{"compound": "rhombohedral CuPdPt", "space_group": "R3m", "method": "r²SCAN", "bulk modulus B [GPa]": 206}